First-principles data

With the study of a defect (r2SCAN+rVV10, against HSE06's band edges), we obtain for an antimony dopant on a tellurium site in monoclinic GaAl<sub>2</sub>Te<sub>3</sub> (C2/m) a ΔH<sub>f</sub> of the defect at E<sub>F</sub> = E<sub>VBM</sub> + E<sub>g</sub>/2 in its most favorable growth limit of 0.42 eV.
Calculations on trigonal Ti<sub>11</sub>VSi<sub>6</sub> (P-31m) with r2SCAN meta-GGA yield a bulk modulus B of 151 GPa.
Calculations on cubic Na<sub>4</sub>IrPt<sub>6</sub>Ga<sub>6</sub> (Im-3m) with r2SCAN meta-GGA yield a magnetization M of 0.0 μ_B/atom.
With HSEsol, we obtain for Na2PaTaO6 (P2_1/c) an average volume per atom of 13 A^3/atom.
Calculations on the (001) surface of Ga8Al7Ge2SiAs14 (Cm) with r2SCAN meta-GGA yield a NH<sub>3</sub> adsorption energy ΔE<sub>ads</sub> in the molecular state from r2SCAN of -1.58 eV.
Calculations on rhombohedral Fe<sub>2</sub>Co<sub>4</sub>NiAl<sub>3</sub> (R-3m) (double counting: fixed, kelvin: 600) with r2SCAN+DMFT at 600 K with a fixed double counting yield a magnetic-ion share of the DMFT DOS at the gap edge where that share is smaller (0 if gapless or if a wide band sets the gap) of 0.00 %.
With r2SCAN meta-GGA, we obtain for tetragonal BaSrLa<sub>6</sub>Sc<sub>4</sub>Mg<sub>4</sub>Ge<sub>8</sub>H<sub>6</sub> (P4mm) a bulk modulus B of 57 GPa.
With r2SCAN+rVV10, we obtain for rhombohedral BaSrTe<sub>2</sub> (R-3m) a G of 21 GPa and an E-modulus of 51 GPa.